{"compound": "CF2 adsorbed on the clean Nb(110) surface", "system": "intact molecule, surface coverage 0.81 nm^-2", "method": "vdW-DF2", "remark": "at best metastable, as a reacted form is lower in r2SCAN+rVV10", "shortest bond from adsorbate C to surface Nb [Å]": 2.16}